Calculated properties

At the PBEsol level, the band of the skeletal bend at Mo bonded to three N and O (mixed with the skeletal bend at C bonded to three C and N; Mo-N stretch of N bonded to C and Mo; the higher in wavenumber of 2 such; one mode per cell) at the reacting site after the step O-H* + Mo(NtBu)2(NMe2)2 → O-Mo(NtBu)2(NMe2)* + HNMe2 on OH-terminated α-cristobalite SiO$_2$(101) with 4.9 single Si-OH groups per nm² (cell area 1.6 nm²) (remark: not checked against measurements; the product may have lower forms) shows an infrared intensity (per cell, field normal to the surface) of 1.3 km/mol.

According to RPBE//rev-vdW-DF2, OH* → H* + O* on Al/Rh-terminated RhAl(110) has an activation barrier from the adsorbed reactant of 0.87 eV.

According to DD-PBE0 on HSE06 geometries, Fe$_\text{i}$ in alpha-Al$_2$O$_3$ (charge -1, spin 1/2, about C1 symmetry, nucleus: Al with 4 O at 1.79 to 2.04 Å and 1 Fe at 2.16 Å, 2.16 Å from the atom with the most spin) (remark: this charge is never the stable one; the isotropic part lacks core polarization) has an isotropic ²⁷Al hyperfine coupling a of -388 MHz and an axial ²⁷Al hyperfine coupling b (A∥ = a + 2b) of -10.9 MHz.

At the r²SCAN+rVV10 level, a vacuum-separated HfO$_2$ (100) slab containing 6 cation layers and constructed from the monoclinic structure (space group P21/c) (27 Å² surface cell, 3 H$_2$O added to each of the top and bottom faces) (remark: not checked against measurements; some molecules are loosely bound and turn easily; sensitive to the arrangement of H) shows a mean bond length in cation layer 1 (counted from the face with the higher vacuum level) of 2.128 Å, a mean bond length in cation layer 2 (counted from the face with the higher vacuum level) of 2.126 Å, a mean bond length in cation layer 3 (counted from the face with the higher vacuum level) of 2.125 Å, a mean bond length in cation layer 4 (counted from the face with the higher vacuum level) of 2.125 Å, a mean bond length in cation layer 5 (counted from the face with the higher vacuum level) of 2.126 Å and a mean bond length in cation layer 6 (counted from the face with the higher vacuum level) of 2.129 Å.

According to r²SCAN, Ru_i in a-SiN:H ([H] = 20 at.%) (average of the lowest-energy sites of the cells) (remark: not checked against measurements; the glass is a bond-switching model; charge or spin leaves the guest in some cells; an electronic state is unsure; the guest binds to a flaw of the glass in some cells; inside a band) has a transition level above valence band (+4/+3) of -0.98 eV and a transition level above valence band (+3/+2) of -0.40 eV.

At the r²SCAN-D4//ωB97X-D3(BJ) level, the gas-phase ion-pair formation e⁻ + SiH3(iPr) → SiH2(iPr)⁺ + H⁻ + e⁻ (remark: not checked against measurements) shows a thermochemical threshold energy at 0 K of 10.10 eV.

According to ωB97M-V//ωB97X-D3(BJ), the gas-phase conversion of WBr₅ to W(SiH₃)Br₄ via silylation by SiH₄ with release of HBr (remark: not checked against measurements; a structure keeps a stray imaginary mode; strong spin-orbit coupling is left out) has an activation enthalpy at 298 K (from separated reactants, doublet path) of 93.2 kJ/mol.

At the r²SCAN-D4/SMD//B3LYP-D4 level, the breaking of the silicon–silicon bond in Si(GeH$_3$)$_2$(OH)-SiH$_3$ (a molecular model of SiGe) by the HF$_2$⁻ ion in water (explicit solvation by 3 further H2O, 1 mol dm⁻³ etchant, by an associative mechanism) (remark: this method missed its lab check; the vibrations don't confirm a saddle) shows a Gibbs energy of the third transition state relative to the separated reactants (H transfer, 25 °C) of 63.6 kJ/mol.

At the r²SCAN level, an O atom (bonded to 2 In and 2 Zn; 3.92 Å from the defect) at interstitial H (charge -1; as H on metal; nearest metals Ga at 1.7 Å, Ga at 1.8 Å, Ga at 2.5 Å, In at 2.8 Å and Ga at 3.2 Å) in a-InGaZnO$_4$ (cooling rate 270 K/ps) (remark: such values missed their lab check; a learned potential made the glass; usually not the lowest form at this charge; includes a lasting rearrangement of the glass; the sign means little, as η is near 1) shows a quadrupole coupling C_Q of ¹⁷O of 2.15 MHz and a field-gradient asymmetry η of 0.99.

At the HSE06 on r²SCAN geometries level, an O atom (bonded to 3 In and 1 Ga; 2.80 Å from the defect) at an O vacancy holding one H (charge -1; as H on metal; the missing O was bonded to 3 In and 1 Ga; nearest metals Ga at 2.0 Å, In at 2.3 Å, In at 2.3 Å, In at 2.8 Å and Zn at 3.5 Å) in amorphous In-Ga-Zn oxide (In:Ga:Zn = 3:2:1) (remark: such values missed their lab check; a learned potential made the glass; it may ionize in a larger cell; metals trap two of the electrons, and in HSE06 such forms are almost never as stable as charge +1; includes a lasting rearrangement of the glass) shows a quadrupole coupling C_Q of ¹⁷O of 1.86 MHz.

According to HSE06//r²SCAN+rVV10, initially bare AlN(10-10), after adsorbing 6.5 HBr per nm² (0.93 nm² cell) has a shift of the vacuum level from the unmodified surface (against the potential deep in the slab) of 2.23 eV.

At the ωB97X-D3(BJ) level, gaseous SiBr⁺ (singlet, cation of: bromosilylidyne radical) shows a Hirshfeld charge on the Si atom of 0.77 e and a Hirshfeld charge on the Br atom of 0.23 e.

According to r²SCAN, a Ga atom (neighbours O at 1.80, 1.81 and 1.81 Å; H at 1.72 Å; nearest metal Zn at 2.97 Å; 1.72 Å from the defect) at an O vacancy holding one H (charge -1; as H on metal; the missing O was bonded to 2 In, 1 Ga and 1 Zn; nearest metals Ga at 1.8 Å, In at 1.9 Å, Zn at 2.6 Å, In at 3.0 Å and Ga at 3.6 Å) in amorphous indium gallium zinc oxide with an atomic ratio of In:Ga:Zn = 1:3:2 (remark: such values missed their lab check; a learned potential made the glass; it may ionize in a larger cell; metals trap two of the electrons, and in HSE06 such forms are almost never as stable as charge +1) has a quadrupole coupling C_Q of ⁷¹Ga of 26.1 MHz and a field-gradient asymmetry η of 0.34.

According to RPBE ΔSCF on r²SCAN+rVV10 geometries, a surface Co atom (bonded to 7 Si, and to Cl of the adsorbate; 0.5 Å below the adsorbate-free surface's top heavy atom) beside reacted BCl3 (split into BCl2 (on Co and Si) and Cl (on Co and Si)) on bare CoSi2(111), ending in a Si-Co-Si trilayer (coverage 0.91 per nm²) (remark: its lab check passed, but had no case like this; its calibration, in a metal, may not carry over; other products may be lower) has a core-level Co 2p3/2 binding energy (from the Fermi level, calibrated to one measured line) of 778.29 eV.

At the r²SCAN level, Zn$_\text{Si}$ in 4H-SiC (4H host, defect of charge -2 at the Si site having 4 C atoms between 1.89 and 1.90 Å away) shows a Bader charge of C (mean over 4 atoms 2.0 Å from the defect's centre) of -2.62 e and a Bader charge of Si (mean over 11 atoms 3.1 Å from the defect's centre) of 2.78 e.

According to PBE0-D3(BJ)//ωB97X-D3(BJ), gaseous MoH5⁺ (triplet, rearranged, cation of: molybdenum pentahydride) (remark: the singlet is spin-contaminated, so the true gap is probably about twice this) has an electronic energy of the singlet relative to the triplet of 0.41 eV.

At the ωB97M-V/SMD//B3LYP-D4 with no outer waters level, the aqueous [RuO(OH)$_4$] complex (distorted SPY-5, singlet) shows an intrinsic atomic orbital charge on Ru of 1.88 e, a mean intrinsic atomic orbital charge per hydroxide ligand of -0.37 e, an intrinsic atomic orbital charge on the oxo ligand of -0.41 e and an intrinsic atomic orbital charge on the most positive H of 0.408 e.

At the transition-state theory on r²SCAN+rVV10 level, the reaction Si-C + H2O → Si-OH + H-C of one molecule with one Si-C bond in hydrogenated a-SiC containing 42 atom % H (Si$_{40}$C$_{44}$H$_{60}$ supercell) (for one 1.9 Å bond chosen for a low-energy transition state, attacked Si bonded to 4 C, leaving C bonded to 4 Si at 86°, 121° and 122° to that bond) (remark: not checked against measurements; the glass is a bond-switching model; no tunnelling or back reaction) shows a log10 of the prefactor in s⁻¹ (including the zero-point term, 900 °C) of 12.4.

At the transition-state theory on RPBE with PBEsol's prefactor level, a single Pd atom adsorbed on Pd(100) (remark: the same calculation in r2SCAN+rVV10 missed its lab check on barriers; the slab's magnetism may be an artefact) shows a rate per path of hopping in the easiest direction (25 °C) of 21 s⁻¹, a rate per path of hopping in the easiest direction (100 °C) of 3600 s⁻¹, a rate per path of hopping in the easiest direction (250 °C) of 1.3e+06 s⁻¹ and a rate per path of hopping in the easiest direction (400 °C) of 3.3e+07 s⁻¹.

According to PBEsol + Landauer transport, the (3 1 0) antiphase domain boundary with translation vector 1/2[1 -1 1] in ScAl with the CsCl structure (remark: the same calculation in r2SCAN missed its lab check on pure metals' clean boundaries; without spin, though a magnetic state lies lower) has a specific resistance of 2.85 fΩ m², a mean electron reflection probability of 51.9 % and a Landauer conductance per area of 0.1822 ×10¹⁵ S/m².

At the ωB97M-V/C-PCM//B3LYP-D4 level, wet-chemical oxidation by aqueous HO$_2$⁻ of the Si-H bond in Si(OH)$_3$-H (extra explicit H2O: 3, etchant: 1 mol/L, reaction type: multistep oxidation) (remark: this method missed its lab check) shows a Gibbs energy of the reactant complex relative to the separated reactants (25 °C) of -16.3 kJ/mol, a Gibbs energy of the first transition state relative to the separated reactants (Si-O forms, 25 °C) of 13.3 kJ/mol, a Gibbs energy of the intermediate relative to the separated reactants (adduct, 25 °C) of -2.6 kJ/mol and a Gibbs energy of the product complex relative to the separated reactants (25 °C) of -453.9 kJ/mol.

According to HSE06-D3(BJ)//r²SCAN+rVV10, the reaction BH3(g) → BH2* + H* (dissociative adsorption; BH2 goes to the Ge atom and H to the Si atom) at the two atoms of one dimer (bare Si and bare Ge) on hydrogen-passivated (2×1) reconstruction of the silicon (001) surface, outside the reaction site (2.36 nm² surface cell) (remark: r2SCAN+rVV10 missed its lab check on barriers; other bonds change too) has a reverse barrier of 0.27 eV.

At the r²SCAN level, tetragonal (P42/nmc) Hf0.5Zr0.5O2 with Gd on 6.25% of the cation sites and compensating vacancies on 1.56% of the O sites (clamped to the polar phase's (001) plane at +3% biaxial strain, in its own lowest orientation, one quasi-random Hf15Zr15Gd2O63 cell) (remark: the same calculation in r2SCAN+rVV10 missed its lab check; the tetragonal cell is distorted, and is tetragonal only on average) shows a mean static permittivity (at fixed strain) of 26.0, a static permittivity normal to the film (at fixed strain, with its fourfold axis in the film's plane) of 25.3, a lowest principal static permittivity (at fixed strain) of 22.4, a middle principal static permittivity (at fixed strain) of 25.4 and a highest principal static permittivity (at fixed strain) of 30.1.

According to CCSD(T)//ωB97X-D3(BJ), dissociative ionization of gaseous TiH$_2$F into TiH$_2$ + F⁺ + 2 e⁻ by electron impact (remark: not checked against measurements) has a thermochemical threshold energy at 0 K of 23.82 eV.